First-principles data

Formula & Symmetry & Functional & Remark & Computed lowest dipole-allowed excitonic transition energy (using the G_0W_0 gap) [eV] \\
\hline
monoclinic CaHf(AsO$_4$)$_2$ & C2/m & the Bethe-Salpeter equation (on r2SCAN's bands, from G0W0's gap) & - & 5.85 \\
Ba3GeO4 & Pmn21 & the Bethe-Salpeter equation (on r2SCAN's bands, from G0W0's gap) & - & 3.54 \\
monoclinic Ta$_2$O$_3$(TeO$_3$)$_2$ & P2$_1$/c & the Bethe-Salpeter equation (on r2SCAN's bands, from G0W0's gap) & - & 4.63 \\
KNOF2 & Pnma & the Bethe-Salpeter equation (on r2SCAN's bands, from G0W0's gap) & - & 3.58 \\
hexagonal BaGeTeO$_6$ & P$\bar{6}$c2 & the Bethe-Salpeter equation (on r2SCAN's bands, from G0W0's gap) & - & 5.72 \\
monoclinic Bi$_2$(SeO$_3$)$_2$(SeO$_4$) & C2/c & the Bethe-Salpeter equation (on r2SCAN's bands, from G0W0's gap) & - & 5.17 \\
rhombohedral strontium silicofluoride & R$\bar{3}$m & the Bethe-Salpeter equation (on r2SCAN's bands, from G0W0's gap) & - & 12.13 \\
orthorhombic Li$_2$(OH)I & Pnma & the Bethe-Salpeter equation (on r2SCAN's bands, from G0W0's gap) & - & 6.24 \\
monoclinic Pr$_2$OS$_2$ & P2$_1$/c & the Bethe-Salpeter equation (on r2SCAN's bands, from G0W0's gap) & 4f levels left out & 3.58 \\
Pm2O3 & Ia-3 & the Bethe-Salpeter equation (on r2SCAN's bands, from G0W0's gap) & 4f levels left out & 5.23 \\